First-principles data

cubic potassium niobate; DFT (PBE); lattice constant a 4.019 Å; crystallographic density Dx 4.606 g cm⁻³; average distance from each atom to its closest neighbor 2.176 Å; shortest O–X distance (X in the first shell) 2.009 Å; longest O bond length in the first coordination shell 2.009 Å [lab value: a = 4.02 Å (E2_1 (perovskite type)), density 4.634 g/cm³ (cubic perovskite, calculated from crystal structure)]